DFT results

When PbSiGe2 [P-4m2] (-3% uniaxial strain along [110], other dimensions held) is calculated with revPBE, the density of electronic states g(E) within roughly 0.4 eV on either side of the Fermi level is 0.114 states/eV per atom.

When Mo2ZrN3 [P-6m2] is calculated with GGA-PBE, the ρ$_{calc}$ is 8.377 g/cm^3, the average nearest-neighbor distance ⟨d$_{NN}$⟩ is 2.173 angstrom, the lattice parameter along the a axis is 2.977 angstrom and the c-axis length is 16.79 angstrom.